Calculated properties

formula & space group & case & method & ideal tensile strength [GPa] & ε at σ_max in tension [%] \\
\hline
Hg₂Pd₆Ta₃ & Pmmn & along: 0 0 1 & r2SCAN+rVV10 & 4.8 & 9 \\